Simulation summary

aqueous-phase Si–H scission by HF₂⁻ in the Si(SiH₃)₃-H cluster model of Si, 1 further explicit water, etchant at 1 mol/L, associative path by LC-ωPBE-D3(BJ)/SMD//B3LYP-D4 (remark: this method missed its lab check; rough, as its top isn't a saddle; with so few waters the barrier may be far off) => Gibbs energy barrier at 25 °C (largest rise from the reactants or any minimum reached first) 97.1 kJ/mol, log10 of the Eyring rate per bond in s⁻¹ (25 °C, 1 mol/L of etchant) -4.2
WO₂(OH)-NHWO₂OH + H₃O⁺ acid hydrolysis reaction (aq, W–N cleavage, cluster model of oxidized W nitride surface), 3 further explicit waters, etchant at 1 mol/L, hydrolysis by LC-ωPBE-D3(BJ)/SMD//B3LYP-D4 (remark: this method missed its lab check; the metal has fewer neighbors than in many solids, so may react far more easily than its film; the metal may hold too few waters; ωB97M-V's barriers on metals are below measured ones; forms with a further bridge, which can be much lower, were left out) => Gibbs energy barrier at 25 °C (largest rise from the reactants or any minimum reached first) 45.2 kJ/mol, log10 of the Eyring rate per bond in s⁻¹ (25 °C, 1 mol/L of etchant) 4.9
the aqueous cleavage of the Ti-O bond of Ti(OH)3-OTi(OH)3 (a cluster model of TiO2) by F⁻, 6 further explicit waters, etchant at 1 mol/L, an alternative to the lowest path found, a path on which the metal first binds the new group by ωB97M-V/SMD//B3LYP-D4 (remark: this method missed its lab check; the metal has fewer neighbors than in many solids, so may react far more easily than its film; the metal may hold too few waters; ωB97M-V's barriers on metals are below measured ones; forms with a further bridge, which can be much lower, were left out) => Gibbs energy barrier at 25 °C (largest rise from the reactants or any minimum reached first) 41.4 kJ/mol
wet-etch cleavage of the Si-C bond of SiF₃-CH₂Cl by HF in water (cluster stand-in for an as-deposited or plasma-exposed low-k film), 3 further explicit waters, etchant at 1 mol/L, associative path by LC-ωPBE-D3(BJ)/SMD//B3LYP-D4 (remark: this method missed its lab check) => Gibbs energy barrier at 25 °C (largest rise from the reactants or any minimum reached first) 133.5 kJ/mol, log10 of the Eyring rate per bond in s⁻¹ (25 °C, 1 mol/L of etchant) -10.6
Si–N bond cleavage in Si(CH₃)(OH)₂-NHSiH₃ (a cluster model of SiCN) by H₂PO₄⁻ in aqueous solution, 3 further explicit waters, etchant at 1 mol/L, associative path by ωB97M-V/SMD//B3LYP-D4 (remark: this method missed its lab check; ωB97M-V's Si-N barriers are far below those from measured etch rates) => Gibbs energy barrier at 25 °C (largest rise from the reactants or any minimum reached first) 64.3 kJ/mol, log10 of the Eyring rate per bond in s⁻¹ (25 °C, 1 mol/L of etchant) 1.5, log10 of the second-order Eyring rate constant per bond in L mol⁻¹ s⁻¹ (25 °C, dilute limit) 1.5
oxidation of the Ge–Si bond in Ge(OSiH₃)₃-SiH₃ (a cluster model of native-oxide-covered SiGe) by aqueous peracetic acid, 3 further explicit waters, etchant at 1 mol/L, an alternative to the lowest path found, multistep oxidation by r2SCAN-D4/SMD//B3LYP-D4 (remark: this method missed its lab check; ωB97M-V's barriers for Ge and SiGe are far above those from measured etch rates) => Gibbs energy barrier at 25 °C (largest rise from the reactants or any minimum reached first) 64.8 kJ/mol
F⁻-induced scission of the Ge–O bond of GeF₃-OSi(OH)₃ (a model cluster for Ge silicate) in water, 3 further explicit waters, etchant at 1 mol/L, associative path by ωB97M-V/C-PCM//B3LYP-D4 (remark: this method missed its lab check) => Gibbs energy barrier at 25 °C (largest rise from the reactants or any minimum reached first) 36.4 kJ/mol, log10 of the Eyring rate per bond in s⁻¹ (25 °C, 1 mol/L of etchant) 6.4
Zn-O cleavage step in wet etching of In, Ga, Zn or Sn oxide (e.g. IGZO or ITO) with aqueous HBr (cluster model Zn(OH)(H₂O)₂-OZn(OH)(H₂O)₂), 3 further explicit waters, etchant at 1 mol/L, its parts already together, a path on which the metal first binds the new group by ωB97M-V/SMD//B3LYP-D4 (remark: this method missed its lab check; the metal has fewer neighbors than in many solids, so may react far more easily than its film; the metal may hold too few waters; ωB97M-V's barriers on metals are below measured ones; forms with a further bridge, which can be much lower, were left out) => Gibbs energy barrier at 25 °C (largest rise from the reactants or any minimum reached first) 44.9 kJ/mol, log10 of the Eyring rate per bond in s⁻¹ (25 °C, 1 mol/L of preassociated etchant) 4.9